{"compound": "La2MgCa", "space_group": "P4/mmm", "system": "(110)-oriented surface, 5.7 Å thick film", "method": "PBEsol", "calculated band-gap energy [eV]": 0.00}
{"compound": "Sc2Ti2Sn2O", "space_group": "I4/mmm", "system": "(100) surface, 6.2 Å film", "method": "LDA", "calculated band-gap energy [eV]": 0.00}
{"compound": "SrSbS2I", "space_group": "P21/m", "method": "HSE06", "calculated band-gap energy [eV]": 2.44}
{"compound": "SnGa2Co3Ge", "space_group": "C2/c", "method": "PBEsol+DMFT", "calculated band-gap energy [eV]": 0.00}
{"compound": "Pd3Ca2Sb2", "space_group": "C2/m", "method": "HISS", "calculated band-gap energy [eV]": 0.00}
{"compound": "α-hafnium diantimonide", "system": "(010)-oriented surface, 18.7 Å thick film", "method": "HISS", "calculated band-gap energy [eV]": 0.00}
{"compound": "HgRb2O2", "space_group": "I4/mmm", "system": "(110)-oriented surface, 5.8 Å thick film", "method": "HSE12s+SOC", "calculated band-gap energy [eV]": 3.60}
{"compound": "platinum monoboride", "space_group": "P-3m1", "system": "(11-20)-oriented surface, 4.6 Å thick film", "method": "HSE06", "calculated band-gap energy [eV]": 0.00}
{"compound": "Y2GeAs", "system": "(010) film, about 11 Å thick (on the ordered crystal's own axes), with Sc for the outermost Y", "method": "r2SCAN", "calculated band-gap energy [eV]": 0.00}
{"compound": "ordered LiBr0.5I0.5", "space_group": "Cm", "system": "(010)-oriented surface, 4.3 Å thick film", "method": "PBEsol", "calculated band-gap energy [eV]": 4.78}
{"compound": "MgSc4AgZn2", "space_group": "R-3m", "system": "(11-20) surface, 11.9 Å film", "method": "r2SCAN", "calculated band-gap energy [eV]": 0.00}
{"compound": "Ga2PtCa", "system": "(010) slab, ~10 Å thick, outermost Ca replaced by Eu", "method": "HSE06", "calculated band-gap energy [eV]": 0.00}
{"compound": "CdAuKS2", "space_group": "P2/c", "system": "(010)-oriented surface, 10.7 Å thick film", "method": "HISS", "calculated band-gap energy [eV]": 3.53}
{"compound": "bismuth indate", "space_group": "Pna21", "system": "(100)-oriented surface, 6.0 Å thick film", "method": "HSE06", "calculated band-gap energy [eV]": 3.72}
{"compound": "RhLaSi2", "space_group": "P21/m", "system": "(010)-oriented surface, 8.2 Å thick film", "method": "r²SCAN+SOC", "calculated band-gap energy [eV]": 0.00, "observed": "bulk RhLaSi2 (oC16 (CeNiSi2 type), Cmcm): band gap = 0 eV (a metal, no gap)"}
{"compound": "Al7RhCoCu2", "space_group": "C2", "method": "PBEsol", "calculated band-gap energy [eV]": 0.00}